With RPBE//r2SCAN+rVV10, we obtain for the reaction O-H* + O-B(OEt)2* → (O)2B(OEt)* + EtOH (later ligand exchange; following O-H* + B(OEt)3 → O-B(OEt)2* + EtOH; the grafted B is bonded to one O of the surface) on a-SiO₂ slab with a surface OH concentration of 4.1 per nm² (calculated in a cell of 1.45 square nanometers) (remark: r2SCAN+rVV10 missed its lab check on barriers; one patch of a glass that a learned potential made) an energy barrier of 0.96 eV, a back-reaction barrier from the surface-bound products of 0.29 eV and an overall kinetic barrier (largest E_later − E_earlier over all pairs of states, counting desorption) of 0.96 eV.